Simulation summary

Formula & Space group & System & Functional & Remark & Surface formation energy [J/m^2] \\
\hline
tetragonal ZnNiRhTa & I$\bar{4}$m2, no. 119 & (100)-oriented surface, 7.7 Å slab & DFT-HSE06 & doubtful: it includes the strain energy of another functional's geometry & 2.37 \\